Computed values

| crystal | space group | system | functional | remark | result | experiment |
|---|---|---|---|---|---|---|
| Au1 Nb1 Ru1 | Cmcm, orthorhombic | - | PBEsol | - | frequency of the lowest Γ-point optical mode (negative values denote imaginary frequencies) 72.13 cm⁻¹ | - |
| S1 Sb2 Te2 | R-3m, rhombohedral | two-dimensional (2D) nanosheet, 1-layer slab | rVV10 | - | harmonic mean of the directional hole effective masses 0.257 m₀ | - |
| Ba2 H1 I1 O1 (100) | C2/m, monoclinic | 6.1 Å slab | HSE06 | - | specific surface energy 0.30 J m⁻² | - |
| Cs1 S2 Sc1 (11-20) | R3m, rhombohedral | 17.2 Å slab | HISS | - | theoretical smallest direct gap 3.349 eV | - |
| tetragonal germania | - | substitutional Be on the Ge site, substituted fraction x = 1/8 | mBEEF | doubtful: the moment doesn't fit the electron count, so bands are partly filled on this k-mesh | theoretical maximum gap around the Fermi energy 2.581 eV; theoretical HOMO-LUMO gap 0.000 eV | undoped GeO2 (rutile, P42/mnm): optical gap = 5.35 eV (direct-allowed transition) |
| ordered InP<sub>0.8</sub>As<sub>0.2</sub> | I-4, tetragonal | - | r²SCAN | - | harmonic mean of the directional hole effective masses 0.141 m₀ | - |
| kesterite Cu<sub>2</sub>ZnGeTe<sub>4</sub> | - | substitutional Zr on the Cu site (site 2 of 2), substituted fraction x = 1/8 | LDA | doubtful: it includes the strain energy of another functional's geometry | energy of substitution 0.21 eV | - |
| Cr3 Hf2 N7 Ti2 | R3m, rhombohedral | - | N12 | - | near-Fermi-level density of states (DOS, window half-width ≈ 0.4 eV) 0.349 states/eV per atom; near-E<sub>F</sub> spin polarization -26.49 %; largest local magnetic moment (spin contribution) 2.193 Bohr magnetons | - |
| Cu2 Mn1 S4 Zr1 | Fmm2, orthorhombic | neutral Cu vacancy defect, 32 atoms per supercell | PBEsol+DMFT | - | maximum long-time d-shell magnetic moment in the paramagnetic phase 4.590 Bohr magnetons; max. d-shell μ<sub>inst</sub> 4.639 Bohr magnetons | - |
| ordered Zr<sub>0.5</sub>Ti<sub>0.5</sub>TaGe | Cmcm, orthorhombic | - | r²SCAN | - | density 9.989 g/cm³; average nearest-neighbor distance ⟨d<sub>NN</sub>⟩ 2.722 Å; lattice parameter a 5.426 Å; b 14.59 Å; c 5.428 Å; mean interatomic distance between titanium and its 5 nearest neighbouring atoms 2.754 Å | - |
| Ir5 La2 Ni5 | Pmmm, orthorhombic | - | r²SCAN | - | lattice parameter a 4.021 Å; b 5.274 Å; c 8.943 Å | - |
| Co1 Ge2 Si2 W1 | P4/mmm, tetragonal | substitutional Ga on the Si site, x_Ga = 25% | GAM | - | near-Fermi-level density of states (DOS, window half-width ≈ 0.4 eV) 0.283 states/eV per atom | - |